Simulation summary

formula; space group; case; theory; remark; result
rutile germanium dioxide; P4_2/mnm; Cd_Ge, charge -1, spin 1/2, about D2h symmetry, nucleus: Ge with 6 O at 1.87 to 1.91 Å, 5.76 Å from the atom with the most spin, mean of 2 alike; hybrid DFT (HSE06); the sign means little, as η is near 1; "quadrupole coupling eQVzz/h of ⁷³Ge -19.6 MHz; field-gradient asymmetry η 0.96"
wurtzite aluminum nitride; P6_3mc; Ge_Al-Ti_Al associate, charge +1, spin 1/2, about Cs symmetry, nucleus: Ge with 4 N at 1.86 to 1.89 Å, part of the defect, 3.24 Å from the atom with the most spin; hybrid DFT (HSE06); -; "quadrupole coupling eQVzz/h of ⁷³Ge 10.1 MHz; field-gradient asymmetry η 0.85; net spin on the atom (in its Voronoi cell) 0.011 electrons; net s spin on the atom (in its PAW sphere) 0.005 electrons; net p spin on the atom (in its PAW sphere) 0.006 electrons"
cubic Y2O3; Ia-3; Ca on Y's site next to Ge on Y's site, charge +2, spin 1, on the Y site with 6 O at a mean 2.28 Å and the Y site with 6 O at a mean 2.28 Å, about C1 symmetry, nucleus: Ge with 4 O at 1.78 to 1.80 Å, part of the defect, 2.91 Å from the atom with the most spin; hybrid DFT (HSE06); -; "quadrupole coupling eQVzz/h of ⁷³Ge 12.8 MHz; field-gradient asymmetry η 0.48; net spin on the atom (in its Voronoi cell) -0.007 electrons; net s spin on the atom (in its PAW sphere) -0.001 electrons; net p spin on the atom (in its PAW sphere) -0.004 electrons; net d spin on the atom (in its PAW sphere) -0.002 electrons"
m-zirconia; -; Cl_O-Ge_Zr associate, charge 0, spin 1/2, on the O site with 3 Zr at a mean 2.09 Å, about C1 symmetry, nucleus: Ge with 4 O at 1.82 to 2.16 Å and 1 Cl at 2.43 Å, part of the defect and with the most spin; PBEsol on HSE06 geometries; "this charge is never the stable one; the sign means little, as η is near 1"; quadrupole coupling eQVzz/h of ⁷³Ge -26.2 MHz
alpha-Al2O3; R-3c; Ca on Al's site next to Ge on Al's site, charge -1, spin 1/2, about C3 symmetry, nucleus: Ge with 6 O at 2.02 to 2.05 Å, part of the defect and with the most spin; hybrid DFT (HSE06); this charge is never the stable one; "quadrupole coupling eQVzz/h of ⁷³Ge 5.16 MHz; field-gradient asymmetry η 0.00; net spin on the atom (in its Voronoi cell) 0.404 electrons; net s spin on the atom (in its PAW sphere) 0.423 electrons; net p spin on the atom (in its PAW sphere) 0.014 electrons; net d spin on the atom (in its PAW sphere) -0.002 electrons"